{"formula": "Zn2CdMgTe4", "sg": "R3m, rhombohedral", "xc": "DFT (PBEsol)", "average volume per atom [Å^3/atom]": 30.8}
{"formula": "Pt8MoCr", "sg": "P4/m, tetragonal", "xc": "r2SCAN+rVV10", "total magnetic moment per atom [μB per atom]": 0.20}
{"formula": "AlPt5", "sg": "P4/mmm, tetragonal", "xc": "DFT (PBEsol)", "remark": "doubtful", "c-axis Drude plasma frequency [eV]": 4.579}
{"formula": "Ru2SiP", "sg": "P4/mmm, tetragonal", "xc": "PET-MAD-S 1.6 (machine-learned potential)", "ΔH_f [eV per atom]": -0.42}